Simulation summary

When Ruddlesden-Popper Sr$_{5}$Ti$_{4}$O$_{13}$ with 1 Sr replaced by Ba per 2 formula units (stress-relaxed, space-group C2, aristotype Ruddlesden-Popper axes labelled so that a ≤ b) is calculated with DFT (LDA) (remark: not checked against measurements; functionals disagree on whether it's polar; includes local shifts around the defects), the average polar displacement of Ti along a is 0.000 Å, the average polar shift of Ti in the b direction is 0.000 Å, the mean Ti polar displacement along the c axis is 0.001 Å and the P$_{ion}$ (formal charges) is 0.4 μC/cm².